PBEsol predicts that Ag$_2$Cu$_3$In (010) (Cm, monoclinic) (7.6 Å thick film) has an E$_{vac}$ − E$_F$ of 4.3 eV.

PBEsol predicts that Pd$_2$MgAl (P4/mmm, tetragonal) has a bulk elastic modulus of 138 GPa.

r2SCAN+SOC predicts that the point defect La$_\text{Sr}$ in SrCuP (P$\bar{6}$m2, hexagonal) (site fraction 1/8) has an electronic DOS in a window of about ±0.4 eV centered on the Fermi energy of 0.271 states/eV per atom.

HSE06 gives SrNi$_2$Mg$_3$ (P6/mmm, hexagonal) a theoretical band gap of 0.0 eV.

r2SCAN gives the point defect Ir$_\text{Co}$ in cubic Laves phase TiCo$_2$ (site fraction 1/16) an electronic DOS in a window of about ±0.4 eV centered on the Fermi energy of 1.324 states/eV per atom.

LDA gives NiGe$_2$ (Fm$\bar{3}$m, cubic) a theoretical band gap of 0.0 eV.

LDA predicts that a (11$\bar{2}$0) thin film of NiAuSnSb (~10 Å thick, indexed on the ordered crystal's axes) has an E$_{vac}$ − E$_F$ of 4.8 eV.

PBEsol gives the point defect H$_\text{O}$ in eulytine (Bi$_4$Si$_3$O$_{12}$) (site fraction 1/24) a cell spin magnetic moment of 1 μB and a largest on-site spin moment of 0.168 μB.

rVV10 gives the point defect Li$_\text{Ge}$ (site 2 of 2) in ScGe$_2$BiSe$_5$ (P3m1, trigonal) (site fraction 1/8) an electronic DOS in a window of about ±0.4 eV centered on the Fermi energy of 0.196 states/eV per atom.

r2SCAN+D3(BJ)-ATM gives the (110) surface of VAgAl2 (P4/mmm) (5.8 Å film) (remark: doubtful) a magnetization M of 0.2 μ_B/atom.

r2SCAN+D3(BJ) predicts that Mg$_4$CuZn (100) (I422, tetragonal) (16.4 Å thick film) has a specific surface energy of 1.3 J m⁻².

MACE-MPA-0 (machine-learned potential) gives the point defect Co$_\text{Ru}$ in SrRuIr$_2$Ga$_4$ (R$\bar{3}$m, rhombohedral) (site fraction 1/4) a substitutional energy of 0.1 eV.

r2SCAN predicts that the point defect Sb$_\text{Si}$ in Ta$_4$SiSe$_8$ (F$\bar{4}$3m, cubic) (site fraction 1/4) has a substitutional energy of 0.0 eV.

r2SCAN+D3(BJ) predicts that the (100) surface of BaIn2Ir4Sn4 (I-42m) (10.6 Å film) has a specific surface energy of 1.9 J m⁻².

M06-SX predicts that Mg$_6$CdZnO$_8$ (Cmmm, orthorhombic) has a theoretical largest energy gap near the Fermi level of 4.048 eV and a theoretical gap between the highest occupied and lowest unoccupied levels of 4.048 eV.

HSE06 predicts that the point defect Co$_\text{Ir}$ in D019 MoIr$_3$ (site fraction 1/18) has an electronic DOS in a window of about ±0.4 eV centered on the Fermi energy of 0.510 states/eV per atom.

r2SCAN gives VIrGa (10$\bar{1}$0) (P$\bar{6}$2m, hexagonal) (12.4 Å thick film) (remark: doubtful: the cells may be in different spin or electronic states, so their differences needn't come from the stated change) a specific surface energy of 2.5 J m⁻².

HSE06 predicts that the point defect Pb$_\text{Tl}$ in PdTl$_2$F$_6$ (P$\bar{3}$m1, trigonal) (site fraction 1/6) has a theoretical largest energy gap near the Fermi level of 2.391 eV, a theoretical gap between the highest occupied and lowest unoccupied levels of 0.218 eV, a cell spin magnetic moment of 1 μB and a largest on-site spin moment of 0.234 μB.

r2SCAN gives the (110) surface of Ba4GeBr4 (C2/m) (13.5 Å film) a specific surface energy of 0.5 J m⁻².

PBEsol+DMFT predicts that PdAg$_2$GaF$_6$ (P$\bar{1}$, triclinic) has a maximum long-time d-shell magnetic moment in the paramagnetic phase of 0.947 μB and a maximum equal-time d-shell moment of 1.049 μB.

PBEsol gives a neutral Co interstitial in CoIrSi4 (P4/mmm) (24-atom cell, from the pure elements) a formation enthalpy of -0.4 eV.

r2SCAN+D3(BJ) gives the point defect Rh$_\text{Mo}$ in 2H-MoSe$_2$ (site fraction 1/8) an a of 3.316 Å, a lattice parameter c of 12.96 Å, a ⟨d$_{NN}$⟩ (dopant site, 6-fold coordination) of 2.539 Å and a per-atom volume change ΔV/V$_0$ of 0.534 %.

SG4 gives the neutral point defect V$_\text{O}$ in Zr$_6$AlO (R$\bar{3}$, rhombohedral) (calculated in a cell of 32 atoms) an electronic DOS in a window of about ±0.4 eV centered on the Fermi energy of 0.990 states/eV per atom.

HSEsol predicts that Cd$_5$STe$_4$ (R3m, rhombohedral) has a theoretical E$_g$^dir of 0.984 eV.